Computed values

Compound	Symmetry	System	Theory	Result	measured
marcasite-type OsAs2	-	-	HSE06 hybrid DFT	theoretical energy band gap 1.28 eV	optical gap 0.9 eV (298 K, diffuse reflectance)
FeAl2Te4	I-4	-	r2SCAN meta-GGA	magnetic moment per atom 0.00 Bohr magnetons per atom	-
orthorhombic LaRhSi2	Cmcm	(0 2 1) facet	r²SCAN+rVV10	specific surface energy 1.69 J/m2	-
SnWO4	P213	-	PBE0	magnetic moment per atom 0.00 Bohr magnetons per atom	-